Sc3Ru4In [#12]
functional: PBEsol
volume: 16.0 Å³ per atom